## wurtzite GaN, Cd<sub>Ga</sub>–In<sub>Ga</sub> center, charge +1, spin 1, about C1 symmetry, nucleus: Ga with 4 N at 1.94 Å, 3.9 Å from the atom with the most spin
r²SCAN on HSE06 geometries results
remark: the isotropic part lacks core polarization; in a test radical the isotropic part was over 25% off the all-electron value
isotropic hyperfine parameter a(⁶⁹Ga): -34.6 MHz
anisotropic part (A∥ − a<sub>iso</sub>)/2 of the ⁶⁹Ga hyperfine interaction: 0.87 MHz

## cubic GaAs, Se<sub>As</sub>–V<sub>Ga</sub> center, charge -1, spin 1/2, about Cs symmetry, nucleus: Ga with 4 As at 2.43 to 2.48 Å, 2.43 Å from the atom with the most spin, mean of 2 alike
DD-PBE0 on HSE06 geometries results
remark: probably depends on the cell's size; rough, as it's sensitive to the k-mesh; the isotropic part lacks core polarization
isotropic hyperfine parameter a(⁶⁹Ga): -20.7 MHz
anisotropic part (A∥ − a<sub>iso</sub>)/2 of the ⁶⁹Ga hyperfine interaction: 2.02 MHz

## InGaZnO<sub>4</sub> [P2/m], W<sub>In</sub>, Ga and Zn ordered in rows, charge +2, spin 1/2, on the In site with 6 O at a mean 2.19 Å, about Ci symmetry, nucleus: Ga with 5 O at 1.86 to 2.11 Å, 3.64 Å from the atom with the most spin, mean of 2 alike
r²SCAN on HSE06 geometries results
remark: sensitive to the k-mesh; the isotropic part lacks core polarization; in a test radical the isotropic part was over 25% off the all-electron value
isotropic hyperfine parameter a(⁶⁹Ga): 33.4 MHz
anisotropic part (A∥ − a<sub>iso</sub>)/2 of the ⁶⁹Ga hyperfine interaction: 1.45 MHz

## beta-Ga<sub>2</sub>O<sub>3</sub>, In<sub>Ga</sub>–Mg<sub>Ga</sub> center, charge 0, spin 1/2, on the Ga site with 6 O at a mean 2.00 Å and the Ga site with 6 O at a mean 2.00 Å, about C1 symmetry, nucleus: Ga with 6 O at 1.93 to 2.09 Å, 2.09 Å from the atom with the most spin
r²SCAN on HSE06 geometries results
remark: the isotropic part lacks core polarization; in a test radical the isotropic part was over 25% off the all-electron value
isotropic hyperfine parameter a(⁶⁹Ga): -42.1 MHz
anisotropic part (A∥ − a<sub>iso</sub>)/2 of the ⁶⁹Ga hyperfine interaction: 0.52 MHz

## 3C-GaP, Zn<sub>Ga</sub>–Zn<sub>Ga</sub> center, charge -1, spin 1/2, about C2v symmetry, nucleus: Ga with 4 P at 2.34 to 2.37 Å, 4.5 Å from the atom with the most spin, mean of 4 alike
HSE06 results
remark: probably depends on the cell's size; the isotropic part lacks core polarization
isotropic hyperfine parameter a(⁶⁹Ga): -19.3 MHz
anisotropic part (A∥ − a<sub>iso</sub>)/2 of the ⁶⁹Ga hyperfine interaction: -0.52 MHz

## MgO [Fm-3m], Ga on Mg's site next to Li on Mg's site, charge -1, spin 1/2, about C2v symmetry, nucleus: Ga with 4 O at 2.03 to 2.19 Å, part of the defect and with the most spin
DD-PBE0 on HSE06 geometries results
remark: this charge is never the stable one; the isotropic part lacks core polarization
isotropic hyperfine parameter a(⁶⁹Ga): 8155 MHz
anisotropic part (A∥ − a<sub>iso</sub>)/2 of the ⁶⁹Ga hyperfine interaction: 15.2 MHz